When the VMn2Co(110) surface (space group Fm-3m) (8.0 Å thick) is calculated with r²SCAN (remark: doubtful), the E_vac − EF is 4.47 eV. When the Hf5AlPb2(101) surface (space group I4/mcm) (9.8 Å thick) is calculated with HSE03, the E_vac − EF is 3.71 eV.